Calculated properties

Crystal & Case & Functional & Remark & net Ni deposition per ALD cycle at 300 °C [atoms/nm²] & net Si deposition per ALD cycle at 300 °C [atoms/nm²] & net Ni deposition per ALD cycle at 400 °C [atoms/nm²] & net Si deposition per ALD cycle at 400 °C [atoms/nm²] \\
\hline
thermal ALD of NiSi on Ni/Si-terminated NiSi(010) (axes b < a < c) from Ni(CH2CHCH2)2, then SiCl4, then H2 & doses: 10 Pa for 2 s then 100 Pa for 10 s then 100 Pa for 10 s, with 5 s purges & a mean-field microkinetic model on rev-vdW-DF2 (worse than guessing on published processes) & this model missed its lab check; growth from the precursor alone may be false; the precursor already loosens a ligand as it lands; the model has no sink for the precursor's carbon, so any that stays limits growth; saturation is unsure, as dense layers rebuild the surface; unlimited, CVD-like growth from an endless supply of gas, off the film's composition, with solid C favoured & 330 & 0.011 & 12000 & 0.46 \\